## orthorhombic RuNiGaAl in Pmmm, #47
MS0 results
N(E) within ~0.4 eV of EF: 0.279 states/eV per atom